First-principles data

compound; symmetry; case; measured; theory; result
ZrPt₄Sn; F-43m, cubic; -; -; r²SCAN; lowest optical phonon at the zone centre (negative if imaginary) -82.59 cm⁻¹
AgGa₂Ge; P4/mmm, tetragonal; using the MgGa₂Ge cell parameters; -; GGA-PBEsol; "density of states within about 0.2 eV of the Fermi level 0.361 states/eV per atom; Drude plasma energy (mean over directions) 9.162 eV; Drude plasma energy (in the basal plane) 9.023 eV; Drude plasma energy (along c) 9.433 eV; resistivity times mean free path, ρλ (mean over directions) 8.060 10⁻¹⁶ Ω m²; resistivity times mean free path, ρλ (in the basal plane) 8.345 10⁻¹⁶ Ω m²"
BiAlPAs; Cc, monoclinic; -; -; GGA-PBEsol; volume 24.1 Å³/atom
theta-alumina; -; -1.5% [010] uniaxial strain; unstrained Al2O3 (θ, C2/m): band gap 7.4 eV; M05-2X; calculated band gap 10.33 eV
ScCoAgZn; Imm2; -; -; PBEsol+DMFT; calculated band gap 0.00 eV
Ba₂H₂Br₃Cl; Pm, monoclinic; -; -; r²SCAN; "mean distance from Br to its nearest neighbour 3.143 Å; mean distance from Cl to its nearest neighbour 2.845 Å"
HfGe2; Cmcm; +0.75% biaxial strain in the (001) plane; -; r²SCAN; lowest optical phonon at the zone centre (negative if imaginary) 74.31 cm⁻¹
Y₂PtZn; P4/mmm, tetragonal; -; -; GGA-PBEsol; formation energy -0.79 eV/atom
Na₂YScSe₂S₂; P2/m, monoclinic; -; -; GGA-PBEsol; volume 22.3 Å³/atom
CaSnN₂; I-42d, tetragonal; -; -; HSE; mean electron effective mass 0.26 m_e
Hg₄Be₃Se₂Te₅; R3m, rhombohedral; -; -; HSE; "calculated smallest direct gap 0.327 eV; hole mass (harmonic mean over directions) 0.165 m_e"
Cd₃Pt₆CoNi₂; C2/m, monoclinic; -; -; GGA-PBEsol; volume 14.8 Å³/atom